DFT results

Crystal  Space group  Theory  Result
hexagonal Pd$_5$Sr  P6/mmm, no. 191  r2SCAN  Pd–Pd nearest-neighbor distance 2.69 angstrom; Sr–Pd nearest-neighbor distance 3.13 angstrom
CaPtSi  P21/c  r2SCAN  Pt–Si nearest-neighbor distance 2.35 angstrom; Ca–Pt nearest-neighbor distance 2.94 angstrom
monoclinic K$_2$O$_{13}$Zr$_6$  C2/m, no. 12  r2SCAN  Zr–O nearest-neighbor distance 1.93 angstrom; K–O nearest-neighbor distance 2.79 angstrom
orthorhombic AlCaIrZn  Cmc2$_1$, no. 36  r2SCAN  Ir–Al nearest-neighbor distance 2.48 angstrom; Ir–Zn nearest-neighbor distance 2.56 angstrom; Ca–Ir nearest-neighbor distance 2.95 angstrom
trigonal Au$_2$BaMgSi$_2$  P$\bar{3}$m1, no. 164  r2SCAN  Au–Si nearest-neighbor distance 2.53 angstrom; Mg–Au nearest-neighbor distance 2.86 angstrom; Ba–Si nearest-neighbor distance 3.44 angstrom
rhombohedral InMg$_2$NpO$_6$  R3, no. 146  r2SCAN  Mg–O nearest-neighbor distance 2.03 angstrom; In–O nearest-neighbor distance 2.14 angstrom; Np–O nearest-neighbor distance 2.14 angstrom
RbTl2Sn2Cl7  Imm2  r2SCAN+rVV10  Sn–Cl nearest-neighbor distance 2.51 angstrom; Tl–Cl nearest-neighbor distance 2.97 angstrom; Rb–Cl nearest-neighbor distance 3.48 angstrom
cubic Co$_4$ScTi  F$\bar{4}$3m, no. 216  r2SCAN  Co–Co nearest-neighbor distance 2.40 angstrom; Sc–Co nearest-neighbor distance 2.82 angstrom; Ti–Co nearest-neighbor distance 2.82 angstrom
monoclinic AgBa$_2$Tl$_3$  Cm, no. 8  r2SCAN  Ag–Tl nearest-neighbor distance 2.95 angstrom; Tl–Tl nearest-neighbor distance 3.10 angstrom; Ba–Tl nearest-neighbor distance 3.51 angstrom; Ba–Ag nearest-neighbor distance 3.58 angstrom
orthorhombic Sb$_2$Zr  Pnnm, no. 58  r2SCAN  Sb–Sb nearest-neighbor distance 2.92 angstrom; Zr–Sb nearest-neighbor distance 2.96 angstrom
tetragonal Ga$_4$GePd$_3$Sr$_2$  P$\bar{4}$m2, no. 115  r2SCAN  Pd–Ga nearest-neighbor distance 2.54 angstrom; Ga–Ge nearest-neighbor distance 2.61 angstrom; Sr–Ga nearest-neighbor distance 3.31 angstrom
orthorhombic Cs$_2$S$_2$TeTi  Cmcm, no. 63  r2SCAN+rVV10  Ti–S nearest-neighbor distance 2.39 angstrom; Ti–Te nearest-neighbor distance 2.61 angstrom; Cs–S nearest-neighbor distance 3.50 angstrom
monoclinic AmF$_8$Y$_2$  C2/m, no. 12  r2SCAN  Y–F nearest-neighbor distance 2.23 angstrom; Am–F nearest-neighbor distance 2.59 angstrom
orthorhombic AgAu$_2$Pd$_5$  Pbam, no. 55  r2SCAN  Pd–Au nearest-neighbor distance 2.79 angstrom; Pd–Pd nearest-neighbor distance 2.80 angstrom; Ag–Au nearest-neighbor distance 2.81 angstrom
tetragonal InPd$_2$Ti$_2$  P4/mbm, no. 127  r2SCAN  Ti–Pd nearest-neighbor distance 2.63 angstrom; Pd–In nearest-neighbor distance 2.88 angstrom
AgMgVCl6  P-31c  r2SCAN+U  V–Cl nearest-neighbor distance 2.40 angstrom; Mg–Cl nearest-neighbor distance 2.50 angstrom; Ag–Cl nearest-neighbor distance 2.76 angstrom